PBE gives Mg3Cd3Zn2S8 (space group C2/m) a harmonic mean of the directional hole effective masses of 0.552 mₑ.

PBE predicts that Ge3HfO8 (space group Immm) (-0.75% uniaxial strain along [010]) has a harmonic mean of the directional hole effective masses of 1.622 mₑ, an elastic strain energy of 0.568 meV/atom and a uniaxial stress (tension positive) of -2.287 GPa.

r2SCAN+rVV10 gives InTaCl8 (space group P2) (remark: doubtful) a harmonic mean of the directional hole effective masses of 3.545 mₑ.

LDA predicts that K2Li8TaNbO10 (space group P1) (+1.6% (010) biaxial strain) has a harmonic mean of the directional hole effective masses of 2.237 mₑ, an elastic strain energy of 2.639 meV/atom and an average in-plane stress (σxx + σyy)/2 (tensile > 0) of 2.870 GPa.